DFT results

Task: estimate the DFT-r2SCAN result for Cu₃Pd₄Mn₂ [C2/m].
Answer: net magnetization 0.00 μ_B/atom